DFT results

Compound & Space group & System & Theory & Remark & Result \\
\hline
(101)-oriented α-cristobalite SiO2 with surface concentrations of 2.4 × 10¹⁴ OSi(CH3)3/cm² and 2.4 × 10¹⁴ OH/cm² & - & surface C atom (bonded to 3 H and Si; 1.9 Å below the surface's top heavy atom; one of 2 alike) & r2SCAN on r2SCAN+rVV10 geometries & one of several forms of this termination & Bader charge of C (ground state) -0.77 e; Bader charge of C (with the core hole, counting its charge) -1.41 e; range of the initial-state C 1s shifts over the like atoms (highest less lowest) 0.10 eV \\
Ta2O5 (amorphous) & - & one N2 molecule, single-cell bottleneck in a ring containing 5 tantalum and 5 oxygen atoms, center-to-nearest-atom distance 1.31 Å in the pristine glass, closest approach 2.41 Å between N and O & transition-state theory on r2SCAN+rVV10 & not checked against measurements; a learned potential made the glass; bonds of the glass change; uncertain by an order of magnitude or more; a real film may be far more permeable & log10 of the permeability in mol/(m s Pa) (that cell's, dilute gas, 25 °C) -73.0; log10 of the permeability in mol/(m s Pa) (that cell's, dilute gas, 200 °C) -51.8; log10 of the permeability in mol/(m s Pa) (that cell's, dilute gas, 400 °C) -41.0 \\
gas-phase dissociative ionization e⁻ + C5Me5 → C10H14 (SMILES C=C1C(C)=C(C)C(C)=C1C) + H⁺ + 2 e⁻ & - & parent molecule: pentamethylcyclopentadienyl radical & PBE0-D3(BJ)//ωB97X-D3(BJ) & not checked against measurements & thermochemical threshold energy at 0 K 15.90 eV \\
InGaZnO4 & P2/m & S_{O}, ordered cation arrangement, at the O site with 1 Ga and 3 In nearest neighbours, mean distance 2.15 Å, net magnetization 0 μB in charge state +6 and 1 μB in charge state +5, metastable structure in charge state +6 & r²SCAN & it has rearranged away from the named sites; the same atoms are lower as another defect; one charge is never the lowest (negative U); an unsure charge correction; this method missed its lab check & transition level above valence band (+6/+5) 0.18 eV; transition level below conduction band (+6/+5) 1.61 eV \\
(11-20) 180° domain wall in wurtzite Ga0.875Sc0.125N & - & (11-20) armchair IDB, one 240-site random-alloy cell & LDA on r2SCAN+rVV10 geometries & not checked against measurements & wall energy 340 mJ/m²; mean barrier for the wall to move one step, held flat 277 mJ/m² \\
amorphous multicomponent oxide with In, Ga and Zn cations in a mole ratio of 10:1:1 & - & In atom (neighbours O at 2.17, 2.18, 2.18, 2.23, 2.25 and 2.27 Å; nearest metal In at 3.08 Å; 4.69 Å from the defect) at an O vacancy (charge +1; the missing O was bonded to 3 In; nearest metals In at 2.0 Å, In at 2.2 Å, In at 2.3 Å, In at 3.1 Å and In at 3.6 Å) & HSE06 on r2SCAN geometries & a learned potential made the glass; it may ionize in a larger cell; this form is never the stable one in HSE06 & net s spin on the atom (in its PAW sphere) 0.005 electrons; net p spin on the atom (in its PAW sphere) 0.001 electrons; net d spin on the atom (in its PAW sphere) 0.000 electrons \\
amorphous multicomponent oxide with In, Ga and Zn cations in a mole ratio of 4:2:3 & - & Ga atom (neighbours O at 1.80, 1.84 and 1.93 Å; H at 1.58 Å; nearest metal Zn at 2.95 Å; 1.58 Å from the defect) at an O vacancy holding one H (charge +1; as H on metal; the missing O was bonded to 1 In, 1 Ga and 2 Zn; nearest metals Ga at 1.7 Å, Zn at 2.1 Å, In at 2.5 Å, Zn at 2.8 Å and Zn at 3.5 Å) & HSE06 on r2SCAN geometries & such values missed their lab check; a learned potential made the glass & quadrupole coupling C_Q of ⁷¹Ga 23.4 MHz; field-gradient asymmetry η 0.40 \\
N on O's site in amorphous Ga-Zn oxide (Ga:Zn = 1:5) & - & at an O site originally bonded to Ga at 1.80 Å, Ga at 1.82 Å, Zn at 1.96 Å, Fermi level at the conduction band minimum, against ½N2 and ½O2 & DD-PBE0 & a learned potential made the glass; not checked against measurements, and a related check on crystals missed; one site in one model; includes a lasting rearrangement of the glass & formation energy (charge +1) 6.83 eV \\
diamond cubic Si & - & nearest-neighbor H_{i}–H_{i} pair, charge 0, nearly D2d symmetry, local vibrational mode: the 3rd highest of 4, mainly a rattling of the whole H2 molecule & PBEsol at r2SCAN's lattice & - & harmonic wavenumber (64-site cell, one k-point) 744 cm-1 \\
ZrSi2 & Cmcm & - & r2SCAN + defect scattering theory & not checked against measurements; may not be converged with the cell's size & residual resistivity per at.% of excess Zr (dilute limit, with Si vacancy as the compensating defect, at the 4c Si site whose nearest neighbor is Si at 2.39 Å) 103 μΩ cm \\
HfZrO4 & Cmmm & Cr on Hf's site, with the pure elements as reservoirs & rev-vdW-DF2 with HSE06 band edges & not checked against measurements & formation energy with Fermi level in mid gap 5.09 eV; most stable charge with Fermi level in mid gap -1 e \\
Mo substituting for Si at the (114)[1-10] symmetric tilt grain boundary in C11b MoSi2 & - & one antisite atom per 0.81 nm² & GGA-PBEsol & not checked against measurements; the fracture surfaces are metastable & Rice-Wang change in the work of separation per antisite atom (negative if embrittling) (antisite atom left where the cleavage finds it) 1.26 eV \\